Task: estimate the r2SCAN meta-GGA result for Mg₂Ga₂Tc₂O₉ (P-3c1, no. 165).
Answer: magnetic moment 0.0 μB/atom

Q: What does r2SCAN+rVV10 give for Bi₂O₃ (P4₁2₁2, no. 92)?
A: The crystal density is 9.49 g/cm^3 and the cohesive energy (E_coh) is 4.05 eV/atom.
Measurements on Bi2O3 (P21/c) find a cohesive energy of 1735.6 kJ/mol (298.15 K, enthalpy of atomisation at 298 K). Measurements on Bi2O3 (bismite, P21/c) find a density of 9200 kg/m³, or 9.2 g/cm³ (298 K).